HSE06 at r2SCAN's lattice gives Si on Hf's site next to interstitial O in monoclinic HfO2 (space group P21/c) (charge -2, at a 3-fold site of O, C1 symmetry, local vibrational mode: the 3rd highest of 3) (remark: its lab check passed, but had no case like this; may lie within the host's longitudinal optical band) a harmonic wavenumber of 850 cm-1. DFT-HSE06 gives a F-for-O substitution in monoclinic ordered Hf₀.₅Zr₀.₅O₂ (space group P2₁) (ordered alloy, lattice site 2a, coordination shell Zr ×2, Hf ×1, O ×1 at avg. 2.21 Å) (remark: the carriers may be the host's own; a charge may not be stable; this method missed its lab check) a lowest stable charge of -1 e. r2SCAN ΔSCF on r2SCAN+rVV10 geometries predicts that a C atom (in a molecule with no bond to the surface; bonded to 3 H and C; 3.3 Å above the adsorbate-free surface's top heavy atom) of intact adsorbed acetylacetone (enol) on α-cristobalite SiO2(101) with 2.4 OSiMe3 and 2.4 OH per nm² (coverage 0.61 per nm²) (remark: its lab check passed, but had no case like this; one of several forms of this termination; at best metastable, as a reacted form is lower) has a core-level C 1s binding energy (from the vacuum level of the adsorbate-free surface, calibrated to one measured line) of 291.08 eV. scalar-relativistic LDA gives an isolated pair of neutral Ca and La atoms (lowest electronic state found, relative to the separate atoms) (remark: not checked against measurements) an interaction energy (2 Å apart) of 2.819 eV, an interaction energy (2.2 Å apart) of 0.637 eV, an interaction energy (2.4 Å apart) of -0.250 eV, an interaction energy (2.6 Å apart) of -0.764 eV and an interaction energy (2.8 Å apart) of -1.004 eV.